Calculated properties

At the r2SCAN+rVV10 level, CdZnS2 (Pna21) shows a density of 4.57 g/cm³, an energy above competing phases of 4 meV/atom and a cohesive energy of 3.15 eV/atom.
According to r2SCAN, Ba1 Cu1 Si1(112) (Immm) has a surface energy of 0.65 J/m².
According to r2SCAN+rVV10, Ag1 Ba6 S5 (C2/m) has a computed band gap of 0.00 eV.
As measured, SiSe2 (phase not stated) has a band gap of 2.4 eV. At the HSE06 level, silicon diselenide (SiSe2) (P2/c) shows a computed least direct gap of 3.05 eV and a computed band gap with spin-orbit coupling of 2.77 eV.